Calculated properties

Rb2CePuSe4 (space group P2/m) by r2SCAN+rVV10 => hole effective mass along [010] 35 m₀
intermetallic Mg2Ag8Au (space group #12) by r²SCAN => size of the Au NMR quadrupolar coupling CQ 46.7 MHz, highest-frequency Au NQR line 23.4 MHz
ordered Sn0.25Ge0.75 (space group #115), Sn 3d5/2 photoelectron line by HSE06 => binding energy EB (EF = 0) 482.44 eV
Mg2Rh4Pt2B (magnesium rhodium platinum boride) (space group #139) by r²SCAN => main component Vzz of the EFG tensor at Pt -14.4 ×10²¹ V/m², asymmetry parameter of the electric field gradient at Pt 0.00
CaLa7Mn8O24 (space group P4/mmm) by r2SCAN+U => magnetic moment 0.8 Bohr magnetons per atom
KZr2(PO4)3 (space group R-3c), at 300 K by r²SCAN => frequency below which phonons contribute 90% of κL 303 cm⁻¹
MgCoFeO4 (magnesium cobalt iron oxide) (space group #91) by r2SCAN+U => maximum sphere-projected spin moment 4.02 μ_B, relative energy of the lowest-lying non-altermagnetic spin structure (lowest altermagnet taken as zero) -9.6 meV per magnetic atom
intermetallic Sr4Pt2Bi5 (space group #10) by r2SCAN+rVV10 => main component Vzz of the EFG tensor at Pt 28.1 ×10²¹ V/m², asymmetry parameter of the electric field gradient at Pt 0.54
beta-SiC, B interstitial defect, in the growth that favours it most by r2SCAN with HSE06 band edges (remark: further charges may be stable) => midgap formation energy 4.50 eV
TlFe2SnCl8 (space group P1) by HSE06 => computed electronic band gap 2.1 eV
Au4Sb (gold antimonide) (space group #87), Mössbauer signal from 197Au nuclei by r²SCAN => quadrupole splitting ΔEQ of Au 0.51 mm/s, main component Vzz of the EFG tensor at Au 4.62 ×10²¹ V/m², asymmetry parameter of the electric field gradient at Au 0.50
intermetallic Ca3Ga5 (space group #63), n-type conduction by r2SCAN+SOC (remark: The undoped crystal's own electrons and holes change the coefficient by 10 μV/K or more up to 10²¹ per cm³ at 300 K, up to 10²¹ at 600 K and up to 10²¹ at 900 K, and the second set's often at heavier doping and lower temperature too. Those values, of which some even have their sign reversed, hang on the overlap, and on giving electrons and holes the same relaxation time. r2SCAN can close a real gap. HSE06 gives these bands no gap) => S at carrier concentration 1e+21 cm⁻³ and T = 600 K 16 μV K⁻¹